DFT results

crystal	symmetry	case	theory	remark	result
CoNiAu2Sn4	C2/m	-	r2SCAN meta-GGA	-	unit-cell parameter a 12.75 angstrom; lattice constant b 4.121 angstrom; cell parameter along the c axis 7.143 angstrom; crystal density 10.54 g/cc; average distance from each atom to its closest neighbor 2.605 angstrom; ∠(a, c) of the conventional cell 124.0 °
SnGe3	P-3m1, #164	biaxially strained by -0.8% in the (0001) plane	GFN1-xTB (tight binding)	without LO-TO splitting	maximum zone-center phonon frequency (no LO-TO splitting) 247 cm⁻¹